DFT results

Sr2ScPd7P3 (I-4m2), Y substituting for Sr, 1 in 4
functional: r2SCAN meta-GGA
substitution energy E_sub: -0.84 eV

Ca2CdBi2 (Cmc2_1), Zn on the Cd site, 1 out of 6
functional: SG4
remark: doubtful: it includes the strain energy of another functional's geometry
substitution energy E_sub: 0.14 eV

niobium oxyphosphate (NbPO5) (P4/nmm), Ta on the Nb site, 1 out of 4
functional: r2SCAN meta-GGA
substitution energy E_sub: -0.54 eV

RhAgTe4 (P2/m), Sb on the Ag site, 1 out of 4
functional: optPBE-vdW
remark: doubtful: it includes the strain energy of another functional's geometry
substitution energy E_sub: 0.05 eV

ordered Rb1.5K0.5AgSb (Pm), Ba on the K site, 1 out of 4
functional: DFT (PBEsol)
remark: doubtful
substitution energy E_sub: -0.13 eV

Y3Zr3TaN8 (R-3m), Hf on the Zr site, 1 out of 12
functional: SG4
remark: doubtful: it includes the strain energy of another functional's geometry
substitution energy E_sub: -0.19 eV

Sc5SeS5 (P-1), Al substituting for Sc (site 2 of 3), 1 in 15
functional: DFT (PBEsol)
substitution energy E_sub: 3.15 eV

BaSn3S4 (Pm), Al substituting for Sn (site 3 of 3), 1 in 12
functional: SOGGA
remark: doubtful: it includes the strain energy of another functional's geometry
substitution energy E_sub: 0.25 eV

Mg6ZrO8 (Fm-3m), Se on the O site (5-fold site), 1 out of 32
functional: r²SCAN+D3(BJ)
substitution energy E_sub: 4.98 eV

CaTi2O4 (Cmcm), Pt on the Ca site, 1 out of 6
functional: r2SCAN meta-GGA
substitution energy E_sub: 5.49 eV

Zn4S3Te (R3m), Bi substituting for Te (site 2 of 2), 1 in 6
functional: r²SCAN+SOC
remark: doubtful: it includes the strain energy of another functional's geometry
substitution energy E_sub: 1.83 eV

Zn3Mo2O9 (P2_1/m), Ag on the Mo site (site 2 of 2), 1 out of 4
functional: DFT (PBEsol)
substitution energy E_sub: 13.01 eV

Sc3ZnO (P6_3/m), C on the O site, 1 out of 6
functional: SevenNet-l3i5 (machine-learned potential)
substitution energy E_sub: 4.47 eV

ordered VMoGe1.5Si2.5 (Amm2), Mn on the vanadium site (next to 3 Ge and 7 Si), 1 out of 6
functional: HSE06 hybrid DFT
substitution energy E_sub: 2.20 eV

MAX-phase Mo2GaC, B on the C site, 1 out of 8
functional: r2SCAN meta-GGA
substitution energy E_sub: -0.47 eV

Ta2WMoS8 (P-6m2), Nb substituting for W, 1 in 4
functional: r²SCAN+D3(BJ)
substitution energy E_sub: -1.01 eV

GeBi4Te7 (P-3m1), Si substituting for Te (site 2 of 4), 1 in 21
functional: rVV10
remark: doubtful
substitution energy E_sub: 2.31 eV

Sc3CuZn3Si2 (P31m), Sn on the Si site, 1 out of 6
functional: PET-MAD-S 1.6 (machine-learned potential)
substitution energy E_sub: 0.76 eV

In3GaP2As2 (R3m), Sb substituting for P (site 1 of 4), 1 in 12
functional: PBEsol+D3(BJ)
remark: doubtful: it includes the strain energy of another functional's geometry
substitution energy E_sub: 0.54 eV

LaCr2Si2C (P4/mmm), Mo on the Cr site, 1 out of 8
functional: r2SCAN meta-GGA
remark: doubtful: it includes the strain energy of another functional's geometry
substitution energy E_sub: -1.08 eV

Pt2AgSe4 (I4_1/amd), Sb on the Pt site, 1 out of 8
functional: DFT (PBEsol)
substitution energy E_sub: 0.90 eV

Ga7P4As3 (Cm), Ge on the As site (site 2 of 3), 1 out of 9
functional: PET-OMat-S (machine-learned potential)
substitution energy E_sub: 1.13 eV

ferroelectric lithium niobate, Bi on the Li site, 1 out of 8
functional: DFT (PBEsol)
substitution energy E_sub: 5.09 eV

ordered CsLi2As0.5Sb0.5 (Pmm2), Pt on the Li site (next to 1 As, 3 Li and 2 Sb), 1 out of 16
functional: SevenNet-l3i5 (machine-learned potential)
substitution energy E_sub: 0.22 eV

ordered WS1.5Se0.5 (P1), Cl on the S site (site 2 of 3), 1 out of 18
functional: SevenNet-l3i5 (machine-learned potential)
remark: doubtful: it includes the strain energy of another functional's geometry
substitution energy E_sub: 0.36 eV

Mg2Hf2Pt3 (R3m), Pb on the Mg site (13-fold site), 1 out of 8
functional: DFT (PBEsol)
substitution energy E_sub: 1.50 eV

HfNb3CN2 (C2), Si on the C site, 1 out of 5
functional: HSE06 hybrid DFT
substitution energy E_sub: 4.22 eV

ordered Cd0.6Hg0.4Te (Cm), As on the Te site (site 2 of 5), 1 out of 15
functional: AM05
remark: doubtful: it includes the strain energy of another functional's geometry
substitution energy E_sub: 1.09 eV

SrGa3Al4 (P4/mmm), Si on the Al site, 1 out of 16
functional: DFT (PBEsol)
remark: doubtful
substitution energy E_sub: 0.48 eV

Sn5Te7 (P-3m1), Sb on the Sn site (site 2 of 3), 1 out of 15
functional: rVV10
substitution energy E_sub: 0.24 eV

MgCdZnO3 (C2/m), Ag on the Mg site, 1 out of 6
functional: DFT (PBEsol)
substitution energy E_sub: 5.83 eV

GeS2O8 (C2/m), P on the O site (site 2 of 3), 1 out of 24
functional: SevenNet-0+D3(BJ) (machine-learned potential)
substitution energy E_sub: 3.44 eV